Simulation summary

DFT (LDA) predicts that Zn$_{2}$Pb$_{3}$S$_{2}$Te$_{3}$ in Imm2, no. 44 has a formation energy of -0.26 eV per atom. DFT (PBEsol) gives Ni$_{3}$Ge$_{4}$ (nickel germanide) in R$\bar{3}$m, no. 166 a formation energy of -0.28 eV per atom. LAK predicts that the Ni-Au-Pd-In compound NiAuPd$_{3}$In in P$\bar{6}$m2, no. 187 (remark: doubtful: it includes the strain energy of another functional's geometry) has a formation energy of -0.11 eV per atom. DFT (PBEsol) gives VMoSi (vanadium molybdenum silicide) in Pnma, no. 62 a formation energy of -0.35 eV per atom. MACE-MPA-0 (machine-learned potential) gives Rh3Ni2Cu in P3m1 a formation energy of 0.07 eV per atom. DFT (PBEsol) predicts that CaYPd5AsP in P4mm has a formation energy of -0.83 eV per atom. MACE-MPA-0 (machine-learned potential) gives the Sc-Zr compound ScZr$_{8}$ in P6/mmm, no. 191 a formation energy of 0.01 eV per atom. DFT (PBEsol) predicts that Mn2SiSe4 in I-42m has a formation energy of -0.35 eV per atom.